First-principles data

C vacancy near the interface of nitridated SiO2 with the polar faces of 4H-SiC, 0.8 Å into the 4H-SiC from interface 2, the C face, (000-1), of 4H-SiC against nitrided SiO2, at a site bonded to 1 O + 3 Si / DFT-HSE06 (remark: one site in one model; the defect moves or rebonds away from this site; this method missed its lab check) / position of the +2/0 charge transition level relative to the valence-band maximum of 4H-SiC: 0.86 eV / +2/0 defect level measured down from the conduction-band bottom of 4H-SiC: 2.28 eV / (+2/0) charge transition level above the VBM of amorphous SiO2: 3.13 eV / E_CBM(a-SiO2) − ε(+2/0): 4.34 eV